First-principles data

one Rh atom on free-standing pristine monolayer 1T-ZrS2, at the transition state for passing through; r2SCAN+rVV10; E$_{def}$(sheet) 3.14 eV
Cu adatom on free-standing 1H-MoS$_{2}$ monolayer with a Mo monovacancy, at the top of the penetration barrier; r2SCAN+rVV10 (remark: the saddle is unconfirmed); E$_{def}$(sheet) 0.21 eV
one Pt atom on free-standing monolayer 1H-MoSe2 with O in place of one Se of the upper face, at the transition state for passing through; r2SCAN+rVV10; E$_{def}$(sheet) 5.55 eV
Na single atom on pristine 2D hexagonal bilayer SiO$_{2}$, free-standing, at the top of the penetration barrier; r2SCAN+rVV10; E$_{def}$(sheet) 0.07 eV
Mo on free-standing pristine 1L 1H-MoS$_{2}$ under +2% biaxial strain (tensile), at the top of the penetration barrier; r2SCAN+rVV10; E$_{def}$(sheet) 6.73 eV
Nb adatom on free-standing graphene with a divacancy having 4 edge C atoms substituted by O, at the top of the penetration barrier; r2SCAN+rVV10; E$_{def}$(sheet) 4.59 eV
Pt (single atom) / free-standing pristine 1L 1T-PtS$_{2}$, at the top of the penetration barrier; r2SCAN+rVV10; E$_{def}$(sheet) 5.51 eV
one Mo atom on suspended single-layer 1H-WS$_{2}$ with two adjacent S2 double vacancies, each an empty column, at the top of the penetration barrier; r2SCAN+rVV10; E$_{def}$(sheet) 3.83 eV
one Al atom on suspended single-layer 1H-WS$_{2}$ with a pair of neighbouring V_S in the upper face, at the top of the penetration barrier; r2SCAN+rVV10; E$_{def}$(sheet) 5.70 eV
single Sn atom on defective monolayer h-BN (divacancy, free-standing), at the top of the penetration barrier; r2SCAN+rVV10; E$_{def}$(sheet) 2.71 eV
lone lithium (Li) atom on free-standing monolayer h-BN with a six-atom vacancy (one ring) singly H-terminated at each of 6 rim atoms, at the top of the penetration barrier; r2SCAN+rVV10; E$_{def}$(sheet) 0.87 eV
one Zr atom on free-standing monolayer graphene with a pore from four removed atoms (one C and its three nearest neighbours) edged by 6 atoms each bearing one H, at the top of the penetration barrier; r2SCAN+rVV10; E$_{def}$(sheet) 1.51 eV